crystal, space group, case, theory, remark, result
alpha-aluminum(III) oxide, R3̄c, "hafnium incorporated on the aluminum sublattice complexed with a native oxygen interstitial, charge +1, C1 symmetry, local vibrational mode: the 2nd highest of 2, mainly a stretch of Al-O", PBEsol at r2SCAN's lattice, "its lab check passed, but had no case like this; may lie within the host's longitudinal optical band", wave number within the harmonic approximation 900 cm⁻¹
low quartz (silicon(IV) oxide), -, "carbon incorporated on the oxygen sublattice, charge 0, spin 1, about C1 symmetry, nucleus: Si with 3 O at 1.61 to 1.62 Å and 1 C at 1.79 Å, 1.79 Å from the atom with the most spin, the lower in isotropic coupling's size of 2 such", PBEsol on HSE06 geometries, the isotropic part lacks core polarization, A_iso(²⁹Si) 23.3 MHz; axial spin-dipolar term b of the ²⁹Si A-tensor (A∥ = a_iso + 2b) 1.52 MHz
a-InGaZnO₄ (cooling rate 3 K/ps), -, "O atom (neighbours Ga at 1.90 Å (which has 4 O), Ga at 2.03 Å (5 O), In at 2.11 Å (4 O)), defect-free, quenched sample 1, 1 eV broadening, energy scale calibrated to ZnO's measured peak", LAK with a full core hole on r2SCAN geometries, not checked against measurements; a learned potential made the glass, "σ_peak (O K-edge absorption, 1st of 3 peaks) 0.95 Mb; absolute height of the 2nd of 3 peaks in the oxygen K-edge absorption spectrum 1.10 Mb; absolute height of the 3rd of 3 oxygen K-edge absorption peaks 0.69 Mb"
elementary step cyclo[CCHCH(O)CHCHCH]* + O* -> cyclo[CCCH(O)CHCHCH]* + OH* on the Mo(110) surface, -, -, r2SCAN+rVV10//rev-vdW-DF2, the same calculation in rev-vdW-DF2 missed its lab check, activation energy E_a (reference: reactants adsorbed separately) 1.99 eV
SiCl₃OCH₃ surface species on a NbSi₂(101̄2) slab with silicon termination, -, -, detailed balance with unit sticking on optB88-vdW//rev-vdW-DF2, the same calculation in rev-vdW-DF2 missed its lab check on binding energies, log10(k_des/s⁻¹) at 200 °C 10.9; log10(k_des/s⁻¹) at 300 °C 11.8; log10(k_des/s⁻¹) at 400 °C 12.5
addition reaction WOCl₄ + SiH₄ → W(SiH₃)(OH)Cl₄ in the gas phase, -, -, ωB97M-V//ωB97X-D3(BJ), -, "transmission coefficient κ (Eckart tunneling, highest TS, 100 °C) 7.1; transmission coefficient κ (Eckart tunneling, highest TS, 200 °C) 2.8; transmission coefficient κ (Eckart tunneling, highest TS, 300 °C) 1.9; transmission coefficient κ (Eckart tunneling, highest TS, 400 °C) 1.6"
CHNH2 adsorbed on Al-terminated θ-CuAl2(001), -, -, rev-vdW-DF2, -, shortest C–Al bond length between adsorbate and surface 2.02 Å; shortest N–Al bond length between adsorbate and surface 2.04 Å; internal C-H bond length of the adsorbate 1.10 Å; internal C-N bond length of the adsorbate 1.51 Å; internal N-H bond length of the adsorbate 1.03 Å
amorphous In-Ga-Zn oxide (In:Ga:Zn = 5:1:6), -, "O atom (bonded to 1 Ga and 2 Zn; 3.14 Å from the defect) at interstitial H (charge -1; as H on metal; nearest metals Zn at 1.7 Å, In at 2.0 Å, In at 2.8 Å, In at 3.0 Å and Zn at 3.1 Å)", HSE06 on r2SCAN geometries, such values missed their lab check; a learned potential made the glass; usually not the lowest form at this charge, ¹⁷O C_Q 4.17 MHz
gas-phase reaction SiH2Me2 + H2O → SiH2Me(OH) + CH4, -, -, transition-state theory on r2SCAN-D4//PBE0-D3(BJ), not checked against measurements; the barrier from the reactants' complex may be much higher, log10 of the rate per molecule in s⁻¹ at a co-reactant partial pressure of 100 Pa and 200 °C -16.2; log10 of the rate per molecule in s⁻¹ at a co-reactant partial pressure of 100 Pa and 300 °C -12.9; log10 of the rate per molecule in s⁻¹ at a co-reactant partial pressure of 100 Pa and 400 °C -10.6
Rh, Fm-3m, "free-standing 0.66 nm thick (111) film, 3 atomic layers, with 8 F atoms/nm² adsorbed in an ordered layer on the top face", RPBE on rescaled r2SCAN geometries, -, Fermi-level DOS normalized per conductor atom 1.56 states/(eV atom)
C vacancy near the interface of SiO2 on 4H-SiC(11-20), -, "2.2 Å into the 4H-SiC from interface 2, at a site bonded to 4 Si", HISS, one site in one model; the defect moves or rebonds away from this site; a charge may be bound only by the small cell; the same calculation in HSE06 missed its lab check, effective correlation energy U for defect charge q = 0 1.97 eV; effective correlation energy U for defect charge q = -1 -0.56 eV
the aqueous cleavage of the Si-N bond of Si(OH)2-NH in the ring Si(OH)2NH(SiH2NH)3 (a cluster model of silicon nitride) by acid hydrolysis with H3O⁺, -, "3 further explicit waters, etchant at 1 mol/L, associative path", LC-ωPBE-D3(BJ)/SMD//B3LYP-D4, this method missed its lab check, "Gibbs free energy of association of the separated reactants into the reactant complex at 25 °C 21.0 kJ mol⁻¹; activation free energy from the separated reactants to the first transition state (Si–O bond formation) at 25 °C 41.9 kJ mol⁻¹; ΔG(INT1, adduct) at 25 °C relative to separated reactants 35.7 kJ mol⁻¹; G(INT2, adduct) − G(separated reactants) at 25 °C 39.5 kJ mol⁻¹; ΔG_PC relative to isolated reactants (T = 25 °C) -26.8 kJ mol⁻¹"
"aqueous conversion of [In(HP2O7)(OH)(H2O)3]⁻ (octahedral, singlet, ligand bound by 2 phosphoryl O, protonated at phosphoryl O) to [In(HP2O7)(OH)(H2O)2]⁻ (trigonal bipyramidal, singlet, ligand bound by 2 phosphoryl O, protonated at phosphoryl O)", -, "balanced by liquid water; ligand, in any protonation state: pyrophosphate", ωB97M-V/SMD//B3LYP-D4 with no outer waters, not checked against measurements, standard free energy change ΔG° at 25 °C 17.0 kJ mol⁻¹
RhHF5 adsorbed on Al/Rh-terminated RhAl(110), -, -, rev-vdW-DF2, "the surface itself rearranges; some starts fell apart, so it may be short-lived", nearest-neighbour distance from adsorbate Rh to surface Rh 2.80 Å; shortest Rh–Al bond length between adsorbate and surface 2.86 Å; shortest F–Al bond length between adsorbate and surface 1.79 Å; shortest F–Rh bond length between adsorbate and surface 2.31 Å; shortest H–Rh bond length between adsorbate and surface 1.69 Å; length of the longest Rh-F bond within the adsorbed species 2.22 Å
gaseous OsOF, -, name: fluorooxoosmium, CCSD(T)//ωB97X-D3(BJ), not checked against measurements; a ground state's spin is unsure, adiabatic ionization energy 9.55 eV
Pt(MeCp)(CH3)3 adsorbed on Si-terminated PtSi(011) (axes b < a < c), -, -, r2SCAN+rVV10//rev-vdW-DF2, the same calculation in rev-vdW-DF2 missed its lab check, "chemisorption or physisorption energy (negative if bound) -1.26 eV; formation energy with Pt(s), CH₄(g) and H₂(g) as reference states 9.53 eV"